* ordered SrMg2Sn0.5Ge1.5 [P-4m2, #115], neutral V_Mg defect (site 3 of 3), 30 atoms/cell: r²SCAN density of states within about 0.4 eV of the Fermi energy 0.296 states/eV per atom
* Ti3GaC [C2/m], (110) surface, 8.9 Å film: HSE calculated VBM–CBM gap 0.00 eV
* Ru5Mo2W [Fmm2, #42], neutral Ru_Mo defect, 32-atom cell, μi = μi(pure element): MACE-MPA-0 (machine-learned potential) formation enthalpy -0.16 eV
* Bi2O3 (bismuth oxide) [Pbcn, #60], (010) slab, film thickness 10.4 Å: GGA-PBEsol valence band maximum below the vacuum level 4.86 eV
* CuKS [Pnma, #62], Pb_Cu defect, 1-in-8 replacement: HSE substitutional energy 1.45 eV
* AgRbC2 [P4/mmm, #123]: r²SCAN bulk elastic modulus 29 GPa
* Ga2Ni2Ca [I4/mmm, #139]: GGA-PBEsol C33 129.2 GPa, C44 39.15 GPa, Voigt-Reuss-Hill Poisson ratio ν_VRH 0.365, polycrystalline longitudinal elastic wave velocity vl 4.717 km s⁻¹, S-wave velocity of the polycrystalline material 2.177 km s⁻¹, elastic-constant Debye temperature TD 288.7 K
* ordered In0.6Al0.4P0.4As0.6 [Imm2, #44], neutral As_i defect, 30-atom cell, μi = μi(pure element): WC (remark: doubtful: it includes the strain energy of another functional's geometry) formation enthalpy 2.83 eV
* MnNi6Ga [P4/mmm], Cu substituting for Ni (next to 4 Mn and 8 Ni), 1 in 24: r²SCAN+rVV10 density of states within about 0.4 eV of the Fermi energy 0.626 states/eV per atom, spin polarization around the Fermi energy -33.27 %, net magnetic moment of the simulation cell (spin only) 25.48 Bohr magnetons, highest spin magnetic moment among all atomic sites 3.629 Bohr magnetons
* InScSr [P4/nmm, #129]: r²SCAN cell length a 5.033 angstrom, c-axis lattice parameter 7.666 angstrom, ρ 4.230 g/cc, mean nearest-neighbor separation 3.117 angstrom, shortest nearest-neighbor distance 2.969 angstrom
* Cu2ZnAl2 [Pmmn], (100) surface, 4.1 Å film: HSE calculated VBM–CBM gap 0.00 eV
* Ta2O5 (tantalum pentoxide) [Pmmn, #59]: B1WC calculated widest band gap in the vicinity of the Fermi level 3.694 eV, calculated ε(lowest unoccupied) − ε(highest occupied) 3.694 eV [experimental value: Ta2O5 (phase not stated): band gap 4.0 eV (n-type)]
* MnNaCs2H6 [P-3m1, #164], neutral V_Mn defect, 60 atoms/cell: GGA-PBEsol net magnetic moment of the simulation cell (spin only) 13 Bohr magnetons, highest spin magnetic moment among all atomic sites 2.401 Bohr magnetons
* SrMg2Zn2 [I4/mmm], (100) surface, 11.0 Å film: r²SCAN mean nearest-neighbor separation 2.785 angstrom, separation of the film's two opposite outermost atomic planes 8.684 angstrom, shortest nearest-neighbor distance 2.487 angstrom
* SnTeS4 [C2/m, #12], 2D form, 5L: HSE06+D3 (remark: doubtful: the cell may not be fully relaxed) geometric thickness (center to center of the outermost atoms) 27.34 angstrom, average interlayer spacing 6.083 angstrom
* AgAuSb [F-43m, #216], neutral V_Sb defect, 24-atom cell, μi = μi(pure element): r²SCAN+SOC formation enthalpy 1.66 eV
* InLaO (100) surface [P4/nmm, #129], film thickness 6.1 Å: HISS+SOC (remark: doubtful: it includes the strain energy of another functional's geometry) γ_surf 0.77 J m-2
* NiPtTa4 [P4/mcc, #124]: GGA-PBEsol E_f -0.32 eV atom⁻¹
* La4B2O3N2 [Cm, #8]: PBEsol+D3(BJ) (remark: doubtful: it includes the strain energy of another functional's geometry) mixing energy relative to La4B2N5 and La4B2O5 in the C2/m structure -81.45 meV/atom
* GaTi5Sb2 (101) surface [I4/mcm, #140], film thickness 6.9 Å: HSE work function φ 3.72 eV
* TiAl7 [Fm-3m], neutral Ti vacancy, 32-atom cell, Ti-rich: r²SCAN (remark: doubtful) formation enthalpy 1.37 eV
* ordered NbW0.5Mo0.5 [Fm-3m, #225]: SevenNet-0 (machine-learned potential) V/N 17.0 Å³/atom
* CoZrSi3 [Cmmm, #65]: SevenNet-0 (machine-learned potential) min. optical phonon freq. at Γ (imag. as negative) 38.86 1/cm
* Pd2CuSn [P4/mmm], neutral Cu vacancy, 32-atom cell: GGA-PBEsol density of states within about 0.4 eV of the Fermi energy 0.371 states/eV per atom
* Zr12C6AsP2Se3 [P-62m]: r²SCAN calculated VBM–CBM gap 0.00 eV
* ordered Hf2Mo0.5W0.5Si2 [P4/m, #83]: GGA-PBEsol bulk elastic modulus 188 GPa
* Sr4SbTe3 [Pm-3m, #221], neutral V_Sr defect (next to 6 Te), 32-atom cell, μi = μi(pure element): HSE (remark: doubtful: it includes the strain energy of another functional's geometry) formation enthalpy 6.43 eV
* low-temperature orthorhombic sodium cyanide (001) surface [Pmmn, #59], film thickness 9.7 Å: r²SCAN EA 2.50 eV
* LiOH (lithium hydroxide) [P4/nmm, #129]: r²SCAN+D3(BJ) calculated widest band gap in the vicinity of the Fermi level 5.039 eV, calculated ε(lowest unoccupied) − ε(highest occupied) 5.039 eV
* NbI5 [P21/c]: rev-vdW-DF2 (remark: doubtful: it includes the strain energy of another functional's geometry) E_f -0.80 eV atom⁻¹ [experimental value: NbI5 (phase not stated): formation enthalpy -268.6 kJ/mol (298 K)]
* KH3O2 [P21/c, #14], Cs_K defect, 1-in-8 replacement: HSE calculated widest band gap in the vicinity of the Fermi level 5.986 eV, calculated ε(lowest unoccupied) − ε(highest occupied) 5.986 eV
* ZrPd2Cu [Pmmn], (001) surface, 9.7 Å film: r²SCAN+rVV10 γ_surf 2.20 J m-2